Task: estimate the r2SCAN+U result for YMnO₂(BO₃) [C2/m].
Answer: ΔHf -2.82 eV atom⁻¹

Task: estimate the r2SCAN meta-GGA result for Y₄CoSi₂ [C2].
Answer: largest atom-resolved magnetic moment 1.55 Bohr magnetons, saturation magnetisation μ_0M_s 0.00 T, magnitude of the spin polarization at the Fermi level 0.00 % and E(lowest non-FM order) − E(FM) -8 meV per magnetic atom

Q: What does r2SCAN meta-GGA give for WMn3C [Pm-3m]?
A: The volume per atom is 11.0 Å³/atom.

Q: What does r2SCAN meta-GGA give for the (100) facet of Sr₃BiMnFeTa₂O₁₂ [Cc]?
A: The surface energy per unit area is 0.99 J/m².

Q: What does r2SCAN+rVV10 give for GeS₂ [Fd3̄m]?
A: The rigidity modulus is 42 GPa and the Young's modulus is 102 GPa.
When GeS2 (amorphous) is measured, the shear modulus is 8.9 GPa and the Young's modulus is 20 GPa.

Task: estimate the r2SCAN meta-GGA result for La₃Pt₂Au₄ [P6̄2m].
Answer: mass per unit volume 12.76 g cm⁻³, energy relative to the most stable decomposition products -24 meV atom⁻¹, energy of cohesion 5.11 eV atom⁻¹ and density of states at the Fermi level 0.48 per eV per atom

Task: estimate the r2SCAN meta-GGA result for ThNi₂Al₃ [P6/mmm].
Answer: mass per unit volume 7.28 g cm⁻³, energy relative to the most stable decomposition products -39 meV atom⁻¹, energy of cohesion 5.00 eV atom⁻¹ and density of states at the Fermi level 0.41 per eV per atom

Task: estimate the HSEsol result for BaSrHfTiO6 [F-43m].
Answer: magnetization M 0.00 Bohr magnetons per atom

Q: What does r2SCAN+DMFT at 600 K with a fixed double counting give for Ni₃Pd₆Te [C2/m] (double counting: fixed, bands: r2scan, kelvin: 600)?
A: The percentage of magnetic-ion-derived states at the poorer edge of the DMFT gap Eg, reported as 0 if Eg is zero or set by a wide band is 0.00 %.

Q: What does r2SCAN meta-GGA give for Ni₂Cu₃Au₄ [I4/mmm] (remark: the magnetic order is undecided)?
A: The magnetization M is 0.15 Bohr magnetons per atom.

Q: What does r2SCAN+rVV10 give for InSn36Si38Sb [P3] (no spin)?
A: The mass per unit volume is 4.53 g cm⁻³, the energy of cohesion is 4.05 eV atom⁻¹ and the density of states at the Fermi level is 0.007 per eV per atom.

Task: estimate the r2SCAN+rVV10 result for the (201̄) facet of TaOI₂Br [C2/m].
Answer: surface energy per unit area 0.14 J/m²

Task: estimate the r2SCAN meta-GGA result for Ti3Mn3C [Fd-3m] (no spin).
Answer: ΔHf -0.23 eV atom⁻¹

Task: estimate the r2SCAN+U result for Co₃AuO₆ [P6₃/mmc].
Answer: volume per atom 11.4 Å³/atom

Q: What does r2SCAN meta-GGA give for CaS [P4/nmm] (no spin)?
A: The ΔHf is -1.96 eV atom⁻¹.
Experiment gives CaS (Fm-3m) a formation enthalpy of -113.8 kcal/mol (298 K).

Task: estimate the r2SCAN meta-GGA result for AlOsO₄ [P1̄].
Answer: magnetization M 0.00 Bohr magnetons per atom